{"formula": "GaCrGeS5", "sg": "Pmn21, orthorhombic", "xc": "r²SCAN+rVV10", "mass density [g/cc]": 3.37, "energy relative to competing phases [meV/atom]": 25, "cohesive energy (E_coh) [eV per atom]": 4.00}
{"formula": "ScRuMoO6", "sg": "Pmmn, orthorhombic", "xc": "DFT (r2SCAN)", "mass density [g/cc]": 5.58, "energy relative to competing phases [meV/atom]": 55, "cohesive energy (E_coh) [eV per atom]": 5.95, "density of states at the Fermi level [per eV per atom]": 0.11}
{"formula": "FeAlW2O6F6", "sg": "R3, rhombohedral", "xc": "r²SCAN+U+rVV10", "mass density [g/cc]": 5.57}
{"formula": "Y2TaPdS6", "sg": "P21/c, monoclinic", "xc": "r²SCAN+rVV10", "mass density [g/cc]": 5.41, "energy relative to competing phases [meV/atom]": 105, "cohesive energy (E_coh) [eV per atom]": 5.56, "density of states at the Fermi level [per eV per atom]": 0.27}